When the (210) NbRhSi surface in No. 62 (outermost layer Si, subsurface Nb) is calculated with r2SCAN, the work function Φ is 4.6 eV.
When the (0001) La8GeSe3S4 surface in No. 166 (outermost layer a half layer of S, subsurface 4 La) is calculated with r²SCAN+rVV10, the work function Φ is 3.8 eV.
When the (111) ordered InSb0.25As0.75 surface in No. 215 (outermost layer 3 In, subsurface In) is calculated with r²SCAN+rVV10, the work function Φ is 3.9 eV.
When the (001) SrCaGa2N2 surface in No. 99 (outermost layer Ca, subsurface N) is calculated with r2SCAN, the work function Φ is 2.2 eV.
When the (001) Sc5ZrZn4 surface in No. 123 (outermost layer Zr, subsurface Sc) is calculated with r2SCAN, the work function Φ is 3.3 eV.
We ran r2SCAN on the (10-10) surface of ThAuSi in P-6m2 (ending in Au over Si) and found that its work function Φ is 4.0 eV.
We ran r2SCAN on the (130) surface of Mg2Au3Al in Cmmm (ending in half a plane of Au over Au and Mg2Al) and found that its work function Φ is 4.5 eV.
We ran r²SCAN+rVV10 on the (0001) InIrSe3 surface in No. 148 (outermost layer In, subsurface 3 Se) and found that its work function Φ is 4.5 eV.